Within HSE06 on r²SCAN geometries, an O atom (bonded to 2 In and 1 Ga; to 3 In and 1 Ga without the defect; 1.97 Å from the defect) at interstitial H (charge -1; as a hydroxyl; nearest metals Zn at 2.4 Å, Ga at 2.4 Å, Zn at 2.5 Å, In at 2.7 Å and In at 2.8 Å) in amorphous InGaZnO4 (remark: such values missed their lab check; a learned potential made the glass; metals trap two of the electrons, and in HSE06 such forms are almost never as stable as charge +1; the sign means little, as η is near 1) is found to have a ¹⁷O QCC (C_Q) of -3.70 MHz.